{"formula": "α-cristobalite SiO2(101) with 4.9 single silanols per nm²", "case": "Si atom (in C4H12NO3Si; bonded to O, N and C, and to O of the surface) of the adsorbed product of the step O-SiMe2(NMe2)* + O3 → O-SiMe(NMe2)(OOOMe)* (earlier: SiMe2(NMe2)2 binds at O-H and loses NMe2 as HNMe2), coverage 0.61 per nm²", "xc": "r2SCAN ΔSCF on r2SCAN+rVV10 geometries", "remark": "its lab check passed, but had no case like this; the product may have lower forms", "Si 2p3/2 core-level binding energy (CLBE, from the surface's pre-adsorption vacuum level, aligned to one measured peak) [eV]": 107.37, "Si 2p3/2 chemical shift referenced to the substrate's own Si 2p3/2 line [eV]": -1.27, "initial-state component of the Si 2p3/2 binding energy shift with respect to the substrate line [eV]": -1.01, "final-state contribution to the Si 2p3/2 core-level shift relative to the substrate peak [eV]": -0.26}
{"formula": "a free-standing (010) film of 6 cation layers cut from polar orthorhombic (Pca21) ZrO2", "case": "polar axis c, 2×1 cell, bare, doped with 2 Y for Zr and 1 O vacancy per 54 Å² cell, dopants in the outermost cation layer", "xc": "one-shot HSE06 on r2SCAN+rVV10 orbitals and geometries", "remark": "not checked against measurements; the k-mesh can miss a band edge", "ionisation potential of the dopant-side surface [eV]": 7.24, "ionization energy at the surface far from the dopants [eV]": 8.76, "dopant-side electron affinity [eV]": 2.30, "electron affinity χ on the far side of the film [eV]": 3.82, "calculated band gap (counting any surface states) [eV]": 4.9}
{"formula": "a-InGaZnO (In:Ga:Zn = 3:1:1)", "case": "In atom (neighbours O at 2.05, 2.09, 2.15 and 2.18 Å; H at 1.81 Å; nearest metal Zn at 3.08 Å; 1.81 Å from the defect) at interstitial H (charge -1; as H on metal; nearest metals In at 1.8 Å, In at 1.9 Å, In at 3.1 Å, In at 3.3 Å and Ga at 3.4 Å)", "xc": "LAK on r2SCAN geometries", "remark": "such values missed their lab check, which had only other elements; a learned potential made the glass; usually not the lowest form at this charge; the sign means little, as η is near 1", "indium-115 quadrupolar coupling C_Q [MHz]": 148, "electric field gradient asymmetry parameter": 1}
{"formula": "distorted, bare (100) slab of cubic TaN", "case": "C atom (bonded to 3 H and N; C-N 1.45 Å) of intact adsorbed Sn(NMe2)4, adsorbed at a surface density of 0.65 × 10¹⁴ per cm²", "xc": "r2SCAN ΔSCF on r2SCAN+rVV10 geometries", "remark": "not checked against measurements; the thin slab distorts; the surface is metastable, as it has a lower form; the slab is probably too thin, so it may be 0.4 eV off; at best metastable, as a reacted form is lower", "ΔEB(C 1s), initial-state part (vs. C bound to 3 H and N in gas-phase Sn(NMe2)4, adsorbate-free surface WF added) [eV]": 0.22}